According to TASK, a 2D sheet of WMoO6 (isotropic in-plane strain of -0.8%) (remark: doubtful) has an EA of 6.7 eV.
According to PBEsol, a 2D sheet of Ge2SeTe (remark: doubtful) has an EA of 3.6 eV.
According to HSE06, a 2D sheet of USbAsO6 (isotropic in-plane strain of +2%) (remark: doubtful) has an EA of 3.3 eV.
According to HSE03, a sheet of Pt2SSe3 (on the lattice of Ge2SSe3) (remark: doubtful) has an EA of 4.4 eV.
At the PBEsol level, a 2D sheet of ScSbSe3 (isotropic in-plane strain of +1.6%) (remark: doubtful) shows an EA of 5.2 eV.
According to LDA+U, a 2D sheet of WCrO6 (remark: doubtful) has an EA of 8.1 eV.
According to MS2, a 2D sheet of Na2BrI (cell parameters taken from Ag2BrI) (remark: doubtful) has an EA of 2.2 eV.
At the WC level, a 2D sheet of WS2 shows an EA of 3.7 eV.
According to HSE06@PBE, a 2D sheet of InSe has an EA of 4.2 eV.
According to LDA, a sheet of HfS2 has an EA of 5.4 eV.
At the HSE06 level, a sheet of GdI3 shows an EA of 3.7 eV.
According to PBEsol, a 2D sheet of VI3 has an EA of 5.1 eV.